Computed values

crystal, symmetry, system, functional, remark, CBM effective mass [m_0]
GaB5N4P2, Amm2, -, LDA, -, 0.24
TiSiO4, Cmmm, -, AM05, -, 0.80
Cd2Zn2S3Se, Pm, -, PBEsol, -, 0.11
Ga3PAs2, P3m1, -, LDA, -, 0.03
YSc4GaN6, Cm, +1% biaxial strain in the (100) plane, r2SCAN, -, 0.31
Mg2CdCaSe4, Cm, on the lattice of Mg2CdCaS4, PBEsol, -, 0.18
CaCdZn2O4, Amm2, +3% biaxial strain in the (010) plane, PBEsol, -, 0.19
Ca4ZnO5, I4/mmm, +1.6% uniaxial strain along [001], r2SCAN, -, 0.48
LiBiCr4O8, I-4m2, +3.6% uniaxial strain along [100], PW91, -, 0.77
CsLi3S2, P-3m1, "+2% biaxial strain in the (0001) plane, other dimensions held", r2SCAN, -, 0.45
Ca2In2O5, Ima2, +1% biaxial strain in the (001) plane, PBE, -, 0.33
Pb8S3Se5, Pm, +1.6% biaxial strain in the (001) plane, PBEsol, -, 0.12
arsenopyrite (FeAsS), -, -1% biaxial strain in the (100) plane, optB88-vdW, -, 2.64
Mg3ZnTe4, P-43m, "+2% biaxial strain in the (111) plane, other dimensions held", PBE, -, 0.15
Sc3GaAl2N6, Cm, +3.38% shear strain between [100] and [001], PBE, -, 1.10
Sb2SeTe2, -, "atomically thin sheet, +4.8% biaxial strain in its plane", PBE, doubtful: the gap is so narrow that the bands may be inverted, 0.09
Ga3Al3P5As, P3m1, "+1% biaxial strain in the (0001) plane, other dimensions held", PBEsol, doubtful, 0.31
InB2AlN4, P3m1, -, PW91, -, 0.38
Ge3Si3N8, P-6, -, PBEsol, -, 0.37
ZrTiO4, Pmn2_1, -2% biaxial strain in the (001) plane, PBE, -, 3.01
InScZnO4, R3m, at 4 GPa, rev-vdW-DF2, -, 0.27
Mg2TiSn3O10, Cm, +0.75% biaxial strain in the (001) plane, LDA, -, 0.46
Ga2AlBN4, Pm, -, LDA, -, 0.33
CdSnO2, P4/nmm, -, GLLB-SC, -, 0.56
Ba4InNbO8, C2/m, at 3 GPa, GLLB-SC, doubtful, 2.05
CuPt-ordered Ga2PAs, -, +2.25% biaxial strain in the (0001) plane, RPBE, -, 0.03
In5Al3N8, C2/m, -0.5% biaxial strain in the (010) plane, r2SCAN, -, 0.18
GaAl5P6, Cm, -0.8% uniaxial strain along [010], LDA, doubtful, 0.33
W2TeO9, Cmmm, +3% shear strain between [100] and [001], SCAN, doubtful, 0.26
GeHf2O6, C222, +2% biaxial strain in the (100) plane, r2SCAN, -, 0.65
Mg2GeSiN4, Pc, -2% uniaxial strain along [100], LDA, -, 0.32
ScIn2GaO6, R3, +2% biaxial strain in the (0001) plane, PBE, -, 0.25